Calculated properties

## In$_3$Ga$_3$P$_4$Sb$_2$ (P3m1, No. 156), +3% shear strain between [11-20] and [1-100]
HSE results
computed band gap: 0.00 eV

## NaScS$_2$ (R3m, No. 160)
WC results
computed band gap: 1.62 eV

## Y$_2$Sc$_2$AlN$_5$ (R3m, No. 160), +1% uniaxial strain along [1-100]
GW (G₀W₀@r2SCAN) results
computed band gap: 0.86 eV

## Au$_4$Zn$_3$ (I4/mmm, No. 139)
HSE results
computed band gap: 0.00 eV